Simulation summary

* monoclinic ZrO$_2$, (C$_{O}$ + V$_{O}$) complex, charge -2, on the O site with 4 Zr at 2.15 to 2.27 Å, atom: C with 4 Zr at 2.11 to 2.18 Å and 2 O at 2.64 to 2.73 Å, part of the defect: HSE06 ΔSCF on r2SCAN geometries (remark: such values missed their lab check) ΔE$_B$(C 1s) relative to C_i (q = +4) -12.41 eV
* SiMe3(NMe2) adsorbed on bare Si0.5Ge0.5(100), with buckled dimers (p(2×2)), molecularly adsorbed at 0.82 per nm²: r2SCAN+rVV10 (remark: one random arrangement of the alloy) slab deformation energy 0.44 eV, adsorbate contribution to the deformation energy 0.43 eV, interaction energy of the deformed adsorbate and surface -2.56 eV, adsorption energy contribution from nonlocal vdW correlation -0.54 eV